Computed values

RbCu2VS4 in Ama2 | r2SCAN, harmonic | lowest optical phonon at Γ (negative if imaginary) by r2SCAN: 49 cm⁻¹ | highest phonon at Γ without the LO shift by r2SCAN: 484 cm⁻¹ | lowest phonon among the waves that double the cell (negative if imaginary) by r2SCAN: 14 cm⁻¹ | most imaginary phonon (negative, or 0 if there is none) by r2SCAN: 0 cm⁻¹ | top of the phonon spectrum by r2SCAN: 496 cm⁻¹ | mean phonon frequency by r2SCAN: 212 cm⁻¹
CuIr<sub>2</sub>Sm<sub>2</sub> in Immm, orthorhombic | DFT-r2SCAN | density: 12.35 g/cm³ | energy above competing phases: -6 meV/atom | states at Fermi level: 0.58 per eV per atom